| formula | symmetry | case | functional | volume [Å³ per atom] |
|---|---|---|---|---|
| MgPd5Al4 | P4/mmm | -3% biaxial strain in the (100) plane | PBEsol | 14.2 |